r2SCAN+rVV10 gives HfCl4 adsorbed on a full inhibitor layer of (tert-butyl)(dimethylamino)dimethylsilane (bound by SiMe2(tBu)(NMe2) + H* → SiC6H15* + C2H7N; 2.1 per nm²) on amorphous SiO<sub>2</sub> with 4.1×10¹⁴ OH/cm² (A = 1.45 nm² per cell) (remark: one patch of a glass that a learned potential made; the slab has a lower form) a nearest-neighbor distance from the molecule's Hf to surface O of 2.37 Å, an elevation of the precursor's Hf above the highest non-hydrogen atom of the undisturbed layer of -1.5 Å and an adsorbate net charge from Bader analysis of -0.04 e.